crystal	symmetry	method	hole eff. mass (b direction) [m_0]	hole effective mass along [100] [m_0]
WKCsS$_{4}$	P2$_{1}$/m	r2SCAN+rVV10	0.77	1.1